Calculated properties

ordered Sr₀.₅Ca₀.₅Br₂(112̄0) surface [R3̄m, #166], 7.8 Å film / PBE / electron affinity χ 2.2 eV